Computed values

Calculations on the (22-43)[1-100] symmetric tilt grain boundary of hcp Ru with r²SCAN yield a nearest-neighbour Ru–Ru spacing (minimum) of 2.35 Å.
With r²SCAN, we obtain for RuAl (ruthenium aluminide) [Pm-3m] (sheared along [-1-11] on (112), cell otherwise free to relax) (remark: past the first instability in r2SCAN) a d_min(Ru–Ru) at peak stress (neighbor pairs of the unstrained lattice) of 2.82 Å, a largest separation of initially neighboring ruthenium atoms at the highest stress reached of 3.42 Å, a d_min(Al–Al) at peak stress (neighbor pairs of the unstrained lattice) of 2.82 Å, a largest separation of initially neighboring aluminum atoms at the highest stress reached of 3.42 Å, a minimum Ru–Al distance at maximum stress among atoms that are neighbors in the unstrained crystal of 2.54 Å and a d_max(Ru–Al) at peak stress over pairs that are neighbors at zero strain of 2.70 Å.